DFT results

| Crystal | System | Functional | Remark | Lower-bound estimate of the decadic logarithm of the uptake-rate ratio of TiN(100) to SiO₂ at 250 °C | Lower-bound estimate of the decadic logarithm of the uptake-rate ratio of TiN(100) to SiO₂ at 350 °C | Upper bound of the log10 uptake-rate ratio of TiN(100) to SiO₂ at 250 °C | Upper bound of the log10 uptake-rate ratio of TiN(100) to SiO₂ at 350 °C |
|---|---|---|---|---|---|---|---|
| clean TiN(100) vs. a-SiO₂ with 4.1 OH/nm² | initial uptake of tricarbonyl(trimethylenemethane)ruthenium after the inhibitor butanethiol (100 Pa; a layer with a one-molecule gap in each cell wherever it stays), precursor at 10 Pa | transition-state theory on optB88-vdW//r2SCAN+rVV10 (no better than guessing on published processes) | r2SCAN+rVV10 missed its lab check on sticking probabilities; first steps on ideal surfaces, not a film's selectivity; one patch of a glass that a learned potential made; the limits are for a further step that takes 1 s or no time; the reference surface relaxed to a lower form; the slab has a lower form; this approach missed its lab check on selectivity; uptake on TiN(100) is rough | -22.6 | -19.0 | -20.3 | -15.1 |